Crystal; Space group; System; Method; Remark; Result; measured
YP5O14; C2/c, #15; calculated at 600 K; r2SCAN meta-GGA; -; "κ_lat (a axis) 1.4 W m⁻¹ K⁻¹; b-axis lattice thermal conductivity 1.3 W m⁻¹ K⁻¹; c-axis lattice thermal conductivity 1.3 W m⁻¹ K⁻¹"; -
Zn2SiO4; R-3, #148; calculated at 600 K; r2SCAN meta-GGA; -; "κ_lat (a axis) 2.4 W m⁻¹ K⁻¹; b-axis lattice thermal conductivity 2.4 W m⁻¹ K⁻¹; c-axis lattice thermal conductivity 4.0 W m⁻¹ K⁻¹"; -
Sr2Zn2As3; C2/m, #12; calculated at 300 K; r2SCAN meta-GGA; -; "κ_lat (a axis) 1.9 W m⁻¹ K⁻¹; b-axis lattice thermal conductivity 2.9 W m⁻¹ K⁻¹; c-axis lattice thermal conductivity 2.0 W m⁻¹ K⁻¹"; -
CaPdPt2O6; Cmmm, #65; calculated at 600 K; r2SCAN meta-GGA; -; "κ_lat (a axis) 18 W m⁻¹ K⁻¹; b-axis lattice thermal conductivity 14 W m⁻¹ K⁻¹; c-axis lattice thermal conductivity 26 W m⁻¹ K⁻¹"; -
B-Nb2O5; C2/c, #15; calculated at 600 K; r2SCAN meta-GGA; -; "κ_lat (a axis) 3.7 W m⁻¹ K⁻¹; b-axis lattice thermal conductivity 3.8 W m⁻¹ K⁻¹; c-axis lattice thermal conductivity 4.3 W m⁻¹ K⁻¹"; -
Sr2CoRuO6; C2/m; at 300 K; r2SCAN+U; -; "κ_lat (a axis) 3.7 W m⁻¹ K⁻¹; b-axis lattice thermal conductivity 4.4 W m⁻¹ K⁻¹; c-axis lattice thermal conductivity 4.4 W m⁻¹ K⁻¹"; -
FeIn2Se4; I-42m, #121; calculated at 300 K; r2SCAN+rVV10; -; "κ_lat (a axis) 5.3 W m⁻¹ K⁻¹; b-axis lattice thermal conductivity 5.3 W m⁻¹ K⁻¹; c-axis lattice thermal conductivity 5.2 W m⁻¹ K⁻¹"; -
V5Si3; I4/mcm, #140; calculated at 600 K; r2SCAN meta-GGA; "metallic, and in good metals electrons carry most of the heat; the lattice part leaves out scattering by electrons, so may be too high"; "κ_lat (a axis) 7.8 W m⁻¹ K⁻¹; b-axis lattice thermal conductivity 7.8 W m⁻¹ K⁻¹; c-axis lattice thermal conductivity 8.2 W m⁻¹ K⁻¹"; -
CaCrO(PO4); C2/c, #15; calculated at 300 K; r2SCAN+U; -; "κ_lat (a axis) 3.7 W m⁻¹ K⁻¹; b-axis lattice thermal conductivity 3.9 W m⁻¹ K⁻¹; c-axis lattice thermal conductivity 3.6 W m⁻¹ K⁻¹"; -
Mg3CrN4; Pmn21, #31; calculated at 600 K; r2SCAN meta-GGA; -; "κL 12 W m⁻¹ K⁻¹; lattice thermal conductivity κ_pure of isotopically pure material 12 W m⁻¹ K⁻¹; lattice contribution to the thermal conductivity with 100 nm grains 8.1 W m⁻¹ K⁻¹; thermal diffusivity α (lattice only) 3.9 mm²/s; volumetric heat capacity at constant volume 3.10 MJ/(m³ K); heat-capacity-weighted anharmonic phonon linewidth as a percentage of frequency 1.9"; -
Bi2AsS2; C2/m, #12; calculated at 600 K; r2SCAN+rVV10; -; "κL 0.98 W m⁻¹ K⁻¹; lattice thermal conductivity κ_pure of isotopically pure material 0.99 W m⁻¹ K⁻¹; lattice contribution to the thermal conductivity with 100 nm grains 0.82 W m⁻¹ K⁻¹; thermal diffusivity α (lattice only) 0.62 mm²/s; volumetric heat capacity at constant volume 1.59 MJ/(m³ K); heat-capacity-weighted anharmonic phonon linewidth as a percentage of frequency 7.2"; -
MoN; P63/mmc, #194; calculated at 600 K; r2SCAN meta-GGA; "metallic, and in good metals electrons carry most of the heat; by r2SCAN, their part is 39 W/(m K) at 300 K; the lattice part leaves out scattering by electrons, so may be too high"; "κ_lat (a axis) 13 W m⁻¹ K⁻¹; b-axis lattice thermal conductivity 13 W m⁻¹ K⁻¹; c-axis lattice thermal conductivity 9.6 W m⁻¹ K⁻¹"; -
Ti8C5; R-3m; at 600 K; r2SCAN meta-GGA; "metallic, and in good metals electrons carry most of the heat; by r2SCAN, their part is 17 W/(m K) at 300 K; the lattice part leaves out scattering by electrons, so may be too high"; "κL 19 W m⁻¹ K⁻¹; lattice thermal conductivity κ_pure of isotopically pure material 20 W m⁻¹ K⁻¹; lattice contribution to the thermal conductivity with 100 nm grains 11 W m⁻¹ K⁻¹; thermal diffusivity α (lattice only) 6.2 mm²/s; volumetric heat capacity at constant volume 3.07 MJ/(m³ K); heat-capacity-weighted anharmonic phonon linewidth as a percentage of frequency 1.1"; -
CoGaAlO4; P4122, #91; calculated at 300 K; r2SCAN+U; -; "κ_lat (a axis) 19 W m⁻¹ K⁻¹; b-axis lattice thermal conductivity 19 W m⁻¹ K⁻¹; c-axis lattice thermal conductivity 21 W m⁻¹ K⁻¹"; -
AcBrClF; R3m, #160; calculated at 600 K; r2SCAN+rVV10; -; "κ_lat (a axis) 1.6 W m⁻¹ K⁻¹; b-axis lattice thermal conductivity 1.6 W m⁻¹ K⁻¹; c-axis lattice thermal conductivity 0.32 W m⁻¹ K⁻¹"; -
CoAsS; Pmn21, #31; calculated at 300 K; r2SCAN meta-GGA; -; "κL 39 W m⁻¹ K⁻¹; lattice thermal conductivity κ_pure of isotopically pure material 40 W m⁻¹ K⁻¹; lattice contribution to the thermal conductivity with 100 nm grains 20 W m⁻¹ K⁻¹; thermal diffusivity α (lattice only) 16 mm²/s; volumetric heat capacity at constant volume 2.45 MJ/(m³ K); heat-capacity-weighted anharmonic phonon linewidth as a percentage of frequency 0.22"; -
γ-Y2Si2O7; -; calculated at 600 K; r2SCAN meta-GGA; -; "κL 3.1 W m⁻¹ K⁻¹; lattice thermal conductivity κ_pure of isotopically pure material 3.1 W m⁻¹ K⁻¹; lattice contribution to the thermal conductivity with 100 nm grains 2.5 W m⁻¹ K⁻¹; thermal diffusivity α (lattice only) 1.1 mm²/s; volumetric heat capacity at constant volume 2.84 MJ/(m³ K); heat-capacity-weighted anharmonic phonon linewidth as a percentage of frequency 4.1"; -
Sr3Cu2Zn2As4; P-3m1, #164; calculated at 300 K; r2SCAN meta-GGA; -; "κ_lat (a axis) 5.1 W m⁻¹ K⁻¹; b-axis lattice thermal conductivity 5.1 W m⁻¹ K⁻¹; c-axis lattice thermal conductivity 2.3 W m⁻¹ K⁻¹"; -
Rb4La3YS8; R-3m, #166; calculated at 600 K; r2SCAN+rVV10; -; "κL 1.4 W m⁻¹ K⁻¹; lattice thermal conductivity κ_pure of isotopically pure material 1.4 W m⁻¹ K⁻¹; lattice contribution to the thermal conductivity with 100 nm grains 1.1 W m⁻¹ K⁻¹; thermal diffusivity α (lattice only) 1.0 mm²/s; volumetric heat capacity at constant volume 1.38 MJ/(m³ K); heat-capacity-weighted anharmonic phonon linewidth as a percentage of frequency 4.5"; -
Hf2N2S; P63/mmc, #194; calculated at 300 K; r2SCAN meta-GGA; -; "κ_lat (a axis) 22 W m⁻¹ K⁻¹; b-axis lattice thermal conductivity 22 W m⁻¹ K⁻¹; c-axis lattice thermal conductivity 11 W m⁻¹ K⁻¹"; -
NdFeO3 perovskite; -; calculated at 600 K; r2SCAN+U; -; "κL 3.2 W m⁻¹ K⁻¹; lattice thermal conductivity κ_pure of isotopically pure material 3.2 W m⁻¹ K⁻¹; lattice contribution to the thermal conductivity with 100 nm grains 2.5 W m⁻¹ K⁻¹; thermal diffusivity α (lattice only) 0.96 mm²/s; volumetric heat capacity at constant volume 3.27 MJ/(m³ K); heat-capacity-weighted anharmonic phonon linewidth as a percentage of frequency 5.5"; -
Zn5SeS4; I-4m2, #119; calculated at 600 K; r2SCAN meta-GGA; -; "κL 7.8 W m⁻¹ K⁻¹; lattice thermal conductivity κ_pure of isotopically pure material 8.0 W m⁻¹ K⁻¹; lattice contribution to the thermal conductivity with 100 nm grains 3.9 W m⁻¹ K⁻¹; thermal diffusivity α (lattice only) 3.9 mm²/s; volumetric heat capacity at constant volume 2.01 MJ/(m³ K); heat-capacity-weighted anharmonic phonon linewidth as a percentage of frequency 4.0"; -
γ′-V2O5; -; calculated at 300 K; r2SCAN meta-GGA; -; "κ_lat (a axis) 1.2 W m⁻¹ K⁻¹; b-axis lattice thermal conductivity 3.5 W m⁻¹ K⁻¹; c-axis lattice thermal conductivity 1.7 W m⁻¹ K⁻¹"; V2O5 (Pmmn): thermal conductivity 4.4 W/(m K) (298 K)
Ba7Sn(BO3)6; R-3, #148; calculated at 300 K; r2SCAN meta-GGA; -; "κ_lat (a axis) 1.2 W m⁻¹ K⁻¹; b-axis lattice thermal conductivity 1.2 W m⁻¹ K⁻¹; c-axis lattice thermal conductivity 1.3 W m⁻¹ K⁻¹"; -